crystal, symmetry, system, experimental value, method, result
Ru4NiAl5 intermetallic, C2/m, -3% uniaxial deformation along [010], -, HSE06, average volume per atom 13 Å3/atom
Ag2GeS3, Cc, -, "Ag2GeS3 (Cmc21): formation enthalpy = -198 kJ/mol (298 K, EMF)", r²SCAN, enthalpy of formation -0.3 eV/atom
Mg7S5Se2, R-3m, -, -, PET-OMat-S (machine-learned potential), average volume per atom 19 Å3/atom
zinc europium antimonide Zn2EuSb2, P-3m1, -, -, MACE-MPA-0 (machine-learned potential), enthalpy of formation -0.5 eV/atom